| Formula | Space group | Case | Method | Surface energy [J/m²] |
|---|---|---|---|---|
| AgSbSe | P21/c | (10-2) surface | r2SCAN+rVV10 | 0.32 |
| antifluorite Sr2Si | - | (110) facet | r2SCAN | 0.59 |